DFT results

r2SCAN+D3(BJ) gives InSb3Te6 [Pm] an alloy formation enthalpy from the R-3m parent compounds In2Te3 and Sb2Te3 of -2.848 meV atom⁻¹.
LDA (VWN) gives InSbTe3 [P2/m] (remark: doubtful: it includes the strain energy of another functional's geometry) an alloy formation enthalpy from the R-3m parent compounds In2Te3 and Sb2Te3 of -0.311 meV atom⁻¹.